DFT results

compound  case  functional  remark  site spin magnetisation (Voronoi-cell integration) [electrons]
4H-SiC  Be_C, 4H polytype, charge +1, spin 3/2, on the quasi-cubic site of C, about C3v symmetry, nucleus: Si with 4 C at 1.87 to 1.89 Å, 4.79 Å from the atom with the most spin, mean of 6 alike  PBEsol on HSE06 geometries  this charge is never the stable one  0.015